SnCu₄Sc [F4̄3m, no. 216] by PET-MAD-S 1.6 (machine-learned potential) => volume per atom 14.5 Å3/atom
AgLi₃Ba₄Sb₄ [Imm2, no. 44] by r²SCAN => volume per atom 32.0 Å3/atom
SnZn₂SiN₄ [I4̄, no. 82], -1% biaxial strain in the (001) plane by r2SCAN+D3(BJ) => ε(0) 10.2
LiCuPt₂ [Pmmm, no. 47] by PBEsol => polycrystalline Poisson's ratio ν (Hill average) 0.341, longitudinal sound velocity vl (polycrystalline) 4.036 km s⁻¹, polycrystalline transverse sound velocity 1.984 km s⁻¹, elastic-constant Debye temperature TD 280.2 K
Na₂HOBr [P2₁/m, no. 11] by r²SCAN => ω_max(Γ) of the simulation cell 3765 cm^-1
Na₃TeF [Pm3̄m, no. 221], at 6 GPa by LDA => ε(0) 7.6
Ti4Bi2SbAs5 [Pm] by PET-MAD-S 1.6 (machine-learned potential) => K0 96 GPa
MgCdHg2S4 [Pm] by r2SCAN+D3(BJ)-ATM (remark: doubtful) => direction-averaged optical dielectric constant 6.107, long-wavelength index of refraction (isotropic average) 2.471